gaseous Nb(NMe2)3, name: tris(dimethylamido)niobium
functional: G0W0@ωB97X-D3(BJ)//ωB97X-D3(BJ)
remark: not checked against measurements
ionisation energy of occupied level 7, counted from the highest, degenerate levels grouped: 11.2 eV
ionisation energy of occupied level 8, counted from the highest, degenerate levels grouped: 12.7 eV
ionisation energy of occupied level 9, counted from the highest, degenerate levels grouped: 13.0 eV
ionisation energy of occupied level 10, counted from the highest, degenerate levels grouped: 13.5 eV
ionisation energy of occupied level 11, counted from the highest, degenerate levels grouped: 13.7 eV
ionisation energy of occupied level 12, counted from the highest, degenerate levels grouped: 14.7 eV

ZrSe₂ under SnSSe (S-Sn-Se from the bottom), AbC BaC-stacked bilayer, stacking sequence read from the bottom up, capital letters denote anions, lattice-matched by strain
functional: rev-vdW-DF2
remark: not checked against measurements
calculated electronic band gap: 0.19 eV

protonolysis reaction Sn(CH₃)Cl₃(g) + HCl(g) → SnCl₄(g) + CH₄(g)
functional: PBE0-D3(BJ)//ωB97X-D3(BJ)
enthalpy of reaction at 298 K: -67.9 kJ mol⁻¹

alpha-quartz SiO₂, carbon-on-silicon substitution adjacent to a zirconium-on-silicon substitution (C_{Si}–Zr_{Si}), charge -1, spin 1/2, about C1 symmetry, nucleus: Zr with 5 O at 1.94 to 2.13 Å, part of the defect, 3.04 Å from the atom with the most spin
functional: PBEsol on HSE06 geometries
remark: a lower, rearranged state exists; the isotropic part is numerically unsure by about 3 MHz; the isotropic part lacks core polarization
isotropic ⁹¹Zr HFCC: -29.0 MHz

C on O's site with added H near the interface of amorphous Al2O3 on amorphous InGaZn4O7, 0.3 Å into the amorphous Al2O3 from interface 1
functional: r2SCAN
remark: one site in one model; includes a wider rearrangement of the stack; not checked against measurements
energy to release H to an interstitial site 6.9 Å into amorphous InGaZn₄O₇, Fermi level at the CBM of amorphous InGaZn₄O₇: -0.38 eV

Al in Fm-3m, La migration by the vacancy mechanism, on Al's site, paired with a vacancy of Al
functional: optB86b-vdW on r²SCAN geometries
remark: not checked against measurements
migration energy for three-dimensional diffusion: 0.60 eV
energy of the highest solute–vacancy exchange transition state above the lowest-energy solute–vacancy pair: -0.01 eV
binding energy of the solute–vacancy pair (positive values mean binding): 0.62 eV

(2×1)-reconstructed Si₀.₅Ge₀.₅(100) with each dimer atom capped by a single Cl, F atom (bonded to Si of the surface; F-surface Si 1.63 Å) of reacted F2 (split into 2 × F (on Si)), adsorbate coverage of 0.82 per nm²
functional: PBEsol ΔSCF on r²SCAN+rVV10 geometries
remark: not checked against measurements; one random arrangement of the alloy; other products may be lower
F 1s core-electron binding energy shift (ΔCEBE) relative to F bound to F in an isolated F₂ molecule: -5.45 eV

CF₂(ads) on clean Nb(110), molecular adsorption, coverage 0.81 nm⁻²
functional: vdW-DF2
remark: at best metastable, as a reacted form is lower in r2SCAN+rVV10
shortest C(adsorbate)-Nb(surface) bond length: 2.16 Å

β-PbF2(111), reaction Pb* + PMe3(g) → Pb(PMe3)* at a top Pb atom (originally bonded to 7 F), 1.35 nm² cell
functional: HSE06-D3(BJ)//r²SCAN+rVV10
remark: not checked against measurements
ΔE of ligand uptake: -0.84 eV

bixbyite In₂O₃, nitrogen-on-oxygen substitution adjacent to a titanium-on-indium substitution (N_{O}–Ti_{In}), most stable configuration of each charge state
functional: HSE06
remark: not checked against measurements
relaxation volume for q = +2, EF at the VBM: -2.7 Å3
relaxation volume for q = +2, EF at the CBM: 9.1 Å3
minimum dE_f/dε over defect orientations for biaxial tensile strain in the (001) plane, q = +2, EF at the VBM: -10 meV/%
upper bound over defect orientations of the formation energy change per unit tensile biaxial strain in the (001) plane, charge +2, Fermi level at VBM: 77 meV/%
lowest slope of formation energy vs. tensile strain among defect orientations, uniaxial stress along [110], charge +2, Fermi level at the valence band maximum: -20 meV/%
formation energy change per unit tensile strain under [110] uniaxial stress, highest value over orientations, q = +2, EF at the valence band maximum: 47 meV/%

water-induced Si–Ge bond scission in aqueous Si(GeH₃)(OH)₂-GeH₃ (a molecular model of SiGe), in water alone, 1 additional explicit solvent water, direct route with no adduct
functional: LC-ωPBE-D3(BJ)/SMD//B3LYP-D4
remark: this method missed its lab check; ωB97M-V's barriers for Ge and SiGe are far above those from measured etch rates
ΔG‡(25 °C, largest rise from reactants or any earlier minimum): 106.0 kJ mol⁻¹
log10 of the per-bond transition state theory rate in s⁻¹ at 25 °C in pure H2O: -5.8

V_O near the SiO₂/4H-SiC interface, polar (0001) and (000-1) faces, 3.1 Å into the amorphous SiO2 from interface 1, the Si face, (0001), of 4H-SiC against SiO2, total charge 0, reaction: Si-Si + NH3 → Si-NH2 + H-Si
functional: r²SCAN + harmonic transition-state theory
remark: one path at one site in one model; the bonds that change differ from those named; an end point may not be fully relaxed; the products have a lower arrangement; only H's modes are counted, with one too many at the saddle; no tunnelling; not checked against measurements
kinetic isotope effect on the reverse rate constant, kH/kD, at 125 °C: 0.7
kinetic isotope effect on the reverse rate constant, kH/kD, at 400 °C: 0.8

Si, bismuth-vacancy complex (Bi_{Si}–V_{Si}), charge +1, spin 1, about Cs symmetry, nucleus: Si with 3 Si at 2.34 to 2.35 Å, with the most spin, mean of 2 alike
functional: HSE06
remark: the ground state is unsure; the isotropic part lacks core polarization
A_iso(²⁹Si): -124 MHz
²⁹Si anisotropic HFCC A_aniso (A∥ = A_iso + 2A_aniso): -24.3 MHz

monoclinic ZrO2 in P21/c, Y on Zr's site next to interstitial H, charge +1, spin 1/2, about C1 symmetry, nucleus: Zr with 7 O at 2.08 to 2.19 Å, 2.08 Å from the atom with the most spin
functional: DD-PBE0 on HSE06 geometries
remark: a lower, rearranged state exists; the isotropic part lacks core polarization
axial hyperfine parameter b of ⁹¹Zr (defined by A∥ = a + 2b): -0.75 MHz

CoSi in P2₁3, free-standing 0.62 nm thick (110) film, 12 atomic planes, Si termination top and bottom (cut 0.58 Å above the next Co/Si plane), top face with an ordered F layer of 3.7 nm⁻², 300 K, I ∥ [1-10]
functional: r2SCAN
remark: not checked against measurements; magnetic here, unlike the bulk, perhaps spuriously; functionals differ widely on its moments; very sensitive to the Fermi level
ballistic electrical conductance per unit width with a rigid -0.2 eV shift of the Fermi level: 1.91 G₀/nm
ballistic electrical conductance per unit width with a rigid -0.1 eV shift of the Fermi level: 1.47 G₀/nm
ballistic electrical conductance per unit width with a rigid +0.1 eV shift of the Fermi level: 0.789 G₀/nm
ballistic electrical conductance per unit width with a rigid +0.2 eV shift of the Fermi level: 1.92 G₀/nm

wet-chemical oxidation of the Si-H bond in a SiH(SiH₃)₂-H cluster representing silicon by aqueous HO₂⁻, multistep oxidation in 1 M etchant with 6 extra explicit solvent waters
functional: ωB97M-V/SMD//B3LYP-D4
remark: this method missed its lab check
gas-phase electronic energy component of the Gibbs free energy of activation at 25 °C: -29.3 kJ mol⁻¹
continuum solvation contribution to ΔG‡ at 25 °C: 67.3 kJ mol⁻¹
zero-point component ΔE_ZPE of the Gibbs activation energy at 25 °C: 2.3 kJ mol⁻¹
ΔH‡_thermal (25 °C, excl. ZPE): 3.5 kJ mol⁻¹
−TΔ‡S (25 °C): 43.8 kJ mol⁻¹

Ge(111), with one H on each top Ge atom, etch step (*Ge)3GeH + Br(g) → (*Ge)3Ge• + HBr(g) (Br• taking H), 1.25 nm² cell
functional: r²SCAN+rVV10
remark: not checked against measurements
E_des of the gaseous product: 0.27 eV

O vacancy near the interface of SiO₂ on Si-strained Si₀.₅Ge₀.₅(001), 0.4 Å from interface 1 in a-SiO₂, coordinated by 2 Si
functional: HSE06
remark: one site in one model; one charge is only metastable; this method missed its lab check; includes rebonding
trap energy ET − Ev in Si₀.₅Ge₀.₅ band-edge reference, vertical transition +1 → 0: 0.70 eV
reorganization energy in the final charge state, q = +1 → 0: 3.71 eV
offset ΔQ of the potential energy minima in the configuration coordinate diagram, +1/0: 18.5 amu^½ Å

an extra Cl atom in amorphous Al60Ti40, mean over cells, without zero-point energy
functional: r2SCAN
remark: not checked against measurements; a site's energy may be too low, if the glass itself settled; a most stable site has a host atom moved to another place, and a lower one may have been missed; the glass itself settled at a site, which makes this unsure; a learned potential made the glass
incorporation energy per atom at the most stable site (Cl₂ gas reference): -0.72 eV

β-Si₃N₄(0001) functionalized with 6.0 NH₂ and 6.0 NH per square nanometer, reaction N-SiI3* + NH3 → N-SiI2(NH2)* + HI (co-reactant's ligand exchange; following N-H* + SiI4 → N-SiI3* + HI; the grafted Si is bonded to one NH of the surface), lateral cell size 1.50 nm²
functional: HSE06-D3(BJ)//r²SCAN+rVV10
remark: not checked against measurements
energy change on reactant adsorption (adsorbed minus separated): -0.46 eV
E(separated products) − E(separated reactants): 0.28 eV
overall reaction energy at the most favourable site found (isolated reactants → isolated products): 0.20 eV
energy of the adsorbed products relative to the separated reactants, prior to desorption: -0.14 eV
energy of desorption of the volatile reaction product: 0.42 eV

reaction SiCl₄* → SiCl₃* + Cl* on Ni-terminated δ-Ni₂Si(100) (axes b < a < c) precovered with 13.4 Si per nm², lateral cell area: 1.05 nm²
functional: harmonic transition-state theory on RPBE//rev-vdW-DF2
remark: the surface itself rearranges; the saddle is mainly another motion than the bond's breaking
log10(k_rev/s⁻¹) at 300 °C, per site at unit coverages: -6.3

H₂ on Al/Sc-terminated Al₃Sc(111) with 6.0 preadsorbed I atoms/nm², lateral cell area: 1.16 nm²
functional: RPBE//rev-vdW-DF2
remark: a rough estimate, and no saddle
E_pen through the adlayer (relative to the gas phase): 0.55 eV

β-Ga₂O₃, iron-on-gallium substitution adjacent to a hafnium-on-gallium substitution (Fe_{Ga}–Hf_{Ga}), q = +1, S = 5/2, 6-fold and 6-fold coordinated Ga sites with mean O–Ga distances of 2.00 and 2.00 Å, approximate C1 symmetry
functional: DD-PBE0 on HSE06 geometries
sum of Fe atomic spin populations: 4.32 electrons
sum of Ga atomic spin populations: 0.03 electrons
sum of Hf atomic spin populations: 0.00 electrons
sum of O atomic spin populations: 0.65 electrons

amorphous InGaZnO_x (In/Ga/Zn molar ratio 1/3/6), O atom (bonded to 4 Zn; 3.20 Å from the defect) at interstitial H (charge +1; as a hydroxyl; nearest metals Zn at 2.3 Å, Zn at 2.4 Å, Zn at 2.8 Å, Zn at 2.9 Å and In at 2.9 Å)
functional: r2SCAN
remark: not checked against measurements; a learned potential made the glass; without the cell's charged background, about 0.2 eV higher per unit of positive charge; with the core hole its sign may differ
initial-state O 1s core-level binding energy shift relative to the O average in the defect-free film: 0.18 eV
O 1s binding energy shift without final-state effects, relative to the same atom in the absence of the defect: 0.07 eV